| Compound | Symmetry | Case | Functional | net magnetization [μB per atom] |
|---|---|---|---|---|
| MoCrIr₆ | P4/mmm | ε_[100] = -4.5%, uniaxial | MS-PBEl | 0.2 |
| UPd₂Si₂ | I4/mmm | (001) in-plane biaxial strain of +3.6% | DFT-LDA | 0.0 |
| SnVS₃Se | Pm | - | r2SCAN meta-GGA | 0.2 |
| FeRh₂S₄ | P1̄ | ε_[001] = -1%, uniaxial | GGA-PBEsol | 0.0 |